First-principles data

Q: What does r²SCAN give for intermetallic Eu2Ni2Ir [Immm]?
A: The density is 10.66 g/cm^3, the energy above the lowest-energy combination of other phases is 29 meV per atom, the cohesive energy is 4.49 eV per atom and the DOS at the Fermi level is 1.24 per eV per atom.